Task: estimate the B3LYP-D4/C-PCM with no outer waters result for the [FeF4]²⁻ dianion in the aqueous phase (distorted tetrahedral, quintet).
Answer: bond distance between Fe and F 1.968 Å